Calculated properties

With r²SCAN+rVV10, we obtain for Br4 I2 Tc1 Tl2 (space group C2/m) an I 5p-band center vs. VBM (occupied states) of -1.59 eV, a number of 4p electrons per bromine atom in filled states of 5.3 and a Br 4p-band center vs. VBM (occupied states) of -1.99 eV. With r²SCAN+rVV10, we obtain for I7 La3 Po1 (space group P3m1) an I 5p-band center vs. VBM (occupied states) of -1.67 eV. With r²SCAN+rVV10, we obtain for Cl8 H2 I1 Rb1 (space group P$\bar{1}$) a Cl 3p-band center vs. VBM (occupied states) of -1.62 eV. Calculations on Cs2 I8 Th1 (space group C2/m) with r²SCAN+rVV10 yield an I 5p-band center vs. VBM (occupied states) of -1.55 eV. With r²SCAN+rVV10, we obtain for InTeBr (space group P21/c) a Te 5p-band center vs. VBM (occupied states) of -1.81 eV, a number of 4p electrons per bromine atom in filled states of 5.4 and a Br 4p-band center vs. VBM (occupied states) of -1.87 eV. Calculations on Ag1 In2 Na1 S4 (space group I$\bar{4}$) with r²SCAN+rVV10 yield a S 3p-band center vs. VBM (occupied states) of -2.26 eV. Calculations on Ge1 In4 Sb2 Te1 (space group I$\bar{4}$2m) with r²SCAN+rVV10 yield a Te 5s-band center vs. VBM (occupied states) of -11.52 eV, a number of 5p electrons per tellurium atom in filled states of 4.3 and a Te 5p-band center vs. VBM (occupied states) of -2.99 eV. With r²SCAN+rVV10, we obtain for Br2 Cl4 K2 Th1 (space group I4/mmm) a Br 4p-band center vs. VBM (occupied states) of -0.88 eV, a number of 3p electrons per chlorine atom in filled states of 5.5 and a Cl 3p-band center vs. VBM (occupied states) of -1.34 eV. With r²SCAN+rVV10, we obtain for Ag2 Mg1 Se4 Sn1 (space group I$\bar{4}$) a Se 4p-band center vs. VBM (occupied states) of -2.69 eV. With r²SCAN+rVV10, we obtain for As2 Ba1 Ga2 (space group P2/m) an As 4s-band center vs. VBM (occupied states) of -11.11 eV, a number of 4p electrons per arsenic atom in filled states of 4.0 and an As 4p-band center vs. VBM (occupied states) of -3.12 eV. Calculations on C$_{3}$H$_{9}$Cl$_{2}$PPt (space group P2$_{1}$/c) with r²SCAN+rVV10 yield a H 1s-band center vs. VBM (occupied states) of -4.96 eV, a number of 3p electrons per chlorine atom in filled states of 5.4 and a Cl 3p-band center vs. VBM (occupied states) of -2.72 eV. Calculations on TlAg2AsS4 (space group I222) with r2SCAN yield an As 4s-band center vs. VBM (occupied states) of -13.94 eV, a number of 4p electrons per arsenic atom in filled states of 2.7, a number of 3p electrons per sulfur atom in filled states of 4.6 and a S 3p-band center vs. VBM (occupied states) of -3.51 eV. Calculations on Rb1 S2 Se1 Sn1 (space group P$\bar{1}$) with r²SCAN+rVV10 yield a Se 4p-band center vs. VBM (occupied states) of -2.42 eV, a number of 3p electrons per sulfur atom in filled states of 4.8 and a S 3p-band center vs. VBM (occupied states) of -1.98 eV. With r²SCAN+rVV10, we obtain for AgPuH2Cl8 (space group P-1) a H 1s-band center vs. VBM (occupied states) of -5.19 eV, a number of 3p electrons per chlorine atom in filled states of 5.3 and a Cl 3p-band center vs. VBM (occupied states) of -1.97 eV. Calculations on Ag1 Cs1 S1 Se2 Zr1 (space group P2$_{1}$/m) with r²SCAN+rVV10 yield a Se 4p-band center vs. VBM (occupied states) of -2.25 eV, a number of 3p electrons per sulfur atom in filled states of 4.9 and a S 3p-band center vs. VBM (occupied states) of -2.62 eV. Calculations on At3 Br2 Tl5 (space group C2/m) with r²SCAN+rVV10 yield a Br 4p-band center vs. VBM (occupied states) of -2.29 eV.